{"compound": "Ru(0001) under a methylated silica monolayer that faces it with 2 metal-bound oxygens and 2 hydroxyl groups per Si8O12 cell", "system": "model of a low-dielectric-constant material", "method": "r²SCAN", "remark": "not checked against measurements; an idealized interface", "energy gained as the hydroxylated monolayer bonds to the metal and releases H2 (positive if favorable) [J/m²]": 0.281}